crystal, case, functional, remark, "transition-state energy relative to the initial state, excluding zero-point energy [eV]"
outward diffusion of Si at the Rh(111) surface, "1.8 Si atoms/nm², from its most stable site 2.15 to 4.3 Å deep to that on the surface", r2SCAN+rVV10 on rescaled rev-vdW-DF2 geometries, "not checked against measurements; the slab may have a lower magnetic state; metastable, as a structure with a displaced host atom lies lower; the saddle leads to a state with a displaced host atom; not the effective barrier, as the route passes a lower minimum that would trap the atom", 0.29
inward diffusion of H at the Al-terminated RuAl(100) surface, "the most weakly bound atom of an adsorbed layer of 9.8 H atoms/nm² (7 per cell), with the others left on the surface, from its most stable site up to 2.15 Å deep to that 2.15 to 4.3 Å deep", r2SCAN+rVV10 on rescaled rev-vdW-DF2 geometries, "not checked against measurements; not the effective barrier, as the route passes a lower minimum that would trap the atom", 0.22
inward transport of Si at the Al-terminated γ-TiAl(110) surface, "indices of the four-atom cell, 1.5 Si atoms/nm², from its most stable site up to 2.15 Å deep to that 2.15 to 5 Å deep", BEEF-vdW on rescaled rev-vdW-DF2 geometries, "not checked against measurements; a whole plane shifted sideways, so it may depend on the slab's size; metastable, as a structure with a displaced host atom lies over 1 eV lower; the saddle leads to a state with a displaced host atom; not the effective barrier, as the route passes a lower minimum that would trap the atom", 1.02
outward diffusion of C at the Ni/Si-terminated NiSi(010) surface, "axes b < a < c, 1.7 C atoms/nm², from its most stable site 2.15 to 4.3 Å deep to that up to 2.15 Å deep", RPBE on rescaled rev-vdW-DF2 geometries, "not checked against measurements; metastable, as a structure with a displaced host atom lies lower; the saddle leads to a state with a displaced host atom; not the effective barrier, as the route passes a lower minimum that would trap the atom", 0.32
outward diffusion of S at the ferromagnetic Co(0001) surface, "2.1 S atoms/nm², from its most stable site 2.15 to 4.3 Å deep to that on the surface", r2SCAN+rVV10 on rescaled rev-vdW-DF2 geometries, "not checked against measurements; metastable, as a structure with a displaced host atom lies lower; the saddle leads to a state with a displaced host atom; not the effective barrier, as the route passes a lower minimum that would trap the atom", 0.15
H migration (outward) at TaSi2(10-12) (Si termination), "H coverage 9.8 nm⁻² (10 per cell), least strongly bound atom, lowest-energy site at depth 2.15–4.3 Å → lowest-energy subsurface site at depth ≤ 2.15 Å, others stay on the surface", RPBE on rescaled rev-vdW-DF2 geometries, "not checked against measurements; the saddle leads to a state with another adatom moved; not the effective barrier, as the route passes a lower minimum that would trap the atom", 0.56
H diffusion into the stepped Ru(10-15) surface, "1.0 H atoms/nm², from the lowest-energy site within 2.15 Å below the surface to the lowest-energy site at a depth of 2.15–4.3 Å", BEEF-vdW on rescaled rev-vdW-DF2 geometries, "not checked against measurements; not the effective barrier, as the route passes a lower minimum that would trap the atom", 0.53
outward diffusion of Cl at the Ni-terminated δ-Ni2Si(100) surface, "axes b < a < c, 1.9 Cl atoms/nm², from its most stable site 2.15 to 4.3 Å deep to that on the surface", rev-vdW-DF2, "not checked against measurements; a whole plane shifted sideways, so it may depend on the slab's size; metastable, as a structure with a displaced host atom lies over 1 eV lower; the saddle leads to a state with a displaced host atom; not the effective barrier, as the route passes a lower minimum that would trap the atom", 0.01
out-diffusion of phosphorus at the (111) face of molybdenum, "1.9 P/nm², subsurface (2.15–4.3 Å) → surface, most stable sites", BEEF-vdW on rescaled rev-vdW-DF2 geometries, "not checked against measurements; run without spin, though it may be magnetic; metastable, as a structure with a displaced host atom lies over 1 eV lower; the saddle leads to a state with a displaced host atom; not the effective barrier, as the route passes a lower minimum that would trap the atom", 0.14
S migration (outward) at Al3Ti(110) (Al termination), "1.4 S/nm², subsurface (2.15–5 Å) → surface, most stable sites", BEEF-vdW on rescaled rev-vdW-DF2 geometries, "not checked against measurements; metastable, as a structure with a displaced host atom lies over 1 eV lower; the saddle leads to a state with a displaced host atom; not the effective barrier, as the route passes a lower minimum that would trap the atom", 0.90
outward migration of carbon at the aluminum-terminated θ-CuAl2(001) surface, "1.4 carbon atoms per square nanometer, reaching the best surface site from the best buried site no deeper than 2.15 Å", r2SCAN+rVV10 on rescaled rev-vdW-DF2 geometries, "not checked against measurements; a lower minimum on the inner side makes the barrier from there higher; the highest saddle may be that of a move along the surface; not the effective barrier, as the route passes a lower minimum that would trap the atom", 0.77
H in-diffusion at Sc-terminated ScSi(010), "axes c < a < b, the most weakly bound atom of an adsorbed layer of 10.3 H atoms/nm² (6 per cell), with the others left on the surface, from its most stable site up to 2.15 Å deep to that 2.15 to 4.3 Å deep", BEEF-vdW on rescaled rev-vdW-DF2 geometries, "not checked against measurements; not the effective barrier, as the route passes a lower minimum that would trap the atom", 0.16
F out-diffusion at the Mo/Si-terminated tetragonal MoSi2(110) surface, "the most weakly bound atom of an adsorbed layer of 9.3 F atoms/nm² (5 per cell), with the others left on the surface, from its most stable site 2.15 to 4.3 Å deep to that on the surface", BEEF-vdW on rescaled rev-vdW-DF2 geometries, "not checked against measurements; metastable, as a structure with a displaced host atom lies lower; a lower route may have been missed; the saddle leads to a state with another adatom moved; not the effective barrier, as the route passes a lower minimum that would trap the atom", -0.01